[LAK on r2SCAN geometries] non-crystalline InGaZnO₄ formed by cooling at 270 kelvin per picosecond, O atom (neighbours In at 2.12 Å (which has 4 O), In at 2.18 Å (5 O), In at 2.27 Å (5 O); 2.49 Å from the defect) with the most spin in its sphere at an O vacancy (charge +1; the missing O was bonded to 3 In and 1 Ga; nearest metals In at 1.5 Å, In at 2.1 Å, In at 2.4 Å, Ga at 2.8 Å and In at 3.6 Å) (remark: a learned potential made the glass; this form is never the stable one in HSE06): site-projected s spin magnetisation (PAW sphere) = 0.011 electrons, atomic p spin population (PAW sphere) = 0.150 electrons
[optB88-vdW//rev-vdW-DF2] HCHO adsorbed on Al/Ni-terminated NiAl(110) (remark: the same calculation in rev-vdW-DF2 missed its lab check): adsorption energy E_ads (negative = bound) = -1.26 eV, formation energy referenced to gas-phase CH₄, H₂O and H₂ = 1.00 eV
[DD-PBE0 on r2SCAN+rVV10 geometries] rutile TiO2 with 1 Er for Ti and 1 Ta for Ti in 8 formula units, lowest arrangement found, stress-free, space group Cm (remark: not checked against measurements; 4f levels left out): theoretical energy gap = 3.4 eV
[ωB97M-V/C-PCM//B3LYP-D4] the aqueous cleavage of the Si-N bond of SiF-NH at a corner of the cage Si4(NH)6, whose other corners bear H (a cluster model of silicon nitride) by water (helped by H3PO4), 3 further explicit waters, etchant at 1 mol/L, associative path (remark: this method missed its lab check; in ωB97M-V/SMD it lies below a neighboring minimum, so is no barrier from that side): Gibbs energy ΔG of transition state 2 (transfer of hydrogen) relative to the infinitely separated reactants at 25 °C = 13.3 kJ mol⁻¹, Gibbs energy ΔG of transition state 3 (hydrogen transfer step) with respect to infinitely separated reactants at 25 °C = -16.6 kJ mol⁻¹
[PBEsol + defect scattering theory] AlIr (Pm3̄m), point defect Irᵢ (remark: not checked against measurements; a host atom left its site as it relaxed; spin-orbit coupling would change it): residual resistivity per atomic percent in the dilute limit = 71.1 μΩ cm per at.%
[CCSD(T)//ωB97X-D3(BJ)] reaction IrO(OH)₂(g) + e⁻ → Ir(OH)₂⁺(g) + O(g) + 2e⁻ (remark: not checked against measurements; includes a large, rough spin-orbit shift): thermochemical threshold Eth(0 K) = 13.26 eV
[harmonic transition-state theory on r2SCAN+rVV10//rev-vdW-DF2] the reaction Ir(acac)3* + H* → Ir(acac)2* + Hacac* on Ir(211), Hacac: acetylacetone (enol), acac: acetylacetonate (remark: the same calculation in rev-vdW-DF2 missed its lab check on barriers; the path may rise further; only an estimate, as no saddle converged): log10 k_fwd (s⁻¹ per site, unit coverages) at 200 °C = -9.3, log10 k_fwd (s⁻¹ per site, unit coverages) at 300 °C = -5.2, log10 k_fwd (s⁻¹ per site, unit coverages) at 400 °C = -2.3, log10 of the backward rate constant in site⁻¹ s⁻¹ at 300 °C and unit coverages = -31.8
[CCSD(T)//PBE0-D3(BJ)] the gas-phase reaction AlMeCl2(PH3) → AlMeCl2 + PH3: bond dissociation enthalpy, ΔH_298 = 57.9 kJ mol⁻¹
[PBEsol + harmonic transition-state theory on rescaled r2SCAN geometries and vibrations] Ta2N (P-31m), H migration by the interstitial mechanism, no tunneling, in the slowest direction, along [001] (remark: not checked against measurements; reaching this path from the most stable site may cost more): log₁₀[D(100 °C)/(m² s⁻¹)] = -19.7, log₁₀[D(400 °C)/(m² s⁻¹)] = -13.6, log₁₀[D(800 °C)/(m² s⁻¹)] = -10.9, Arrhenius activation energy Ea of diffusion at 400 °C = 1.00 eV, log₁₀ of the diffusivity prefactor in m²/s at 400 °C = -6.2
[ωB97X-D3(BJ)] entrance-channel complex of the gas-phase Al(CH₃)₂Cl + N₂H₄ → Al(NH₂NH)(CH₃)Cl + CH₄ protolysis, spin multiplicity 1: Al–C separation for the bond that undergoes scission in the reaction = 1.96 angstrom, Mayer bond index of the Al-C bond that the reaction cleaves = 1.07, H–N separation for the bond that undergoes scission in the reaction = 1.02 angstrom, Mayer bond index of the H-N bond that the reaction cleaves = 0.94, Al-N bond distance (bond that forms during the reaction) = 2.06 angstrom, Mayer bond order (MBO) of the Al–N bond created during the reaction = 0.55
[r2SCAN-D4//ωB97X-D3(BJ)] the gas-phase ion-pair formation e⁻ + GeMe3(dmae) → GeMe3⁻ + dmae⁺ (rearranged) + e⁻, dmae: 2-dimethylaminoethoxo (remark: not checked against measurements): thermochemical threshold Eth(0 K) = 7.66 eV
[r2SCAN meta-GGA] AlSb (F4̄3m), interstitial-type Frank partial dislocation, Burgers vector b = 1/3⟨111⟩, dislocation line ∥ ⟨110⟩, stacking fault plane (111), most stable core found, periodic dipole array, core–core distance 23 Å (remark: the same calculation in HSE06 missed its lab check): HOMO position above bulk Ev, both cores considered, bulk bandgap 1.52 eV = 0.24 eV, energy of the lowest empty state with respect to the top of the bulk valence band, taken over both cores, at a bulk energy gap of 1.52 eV = 0.42 eV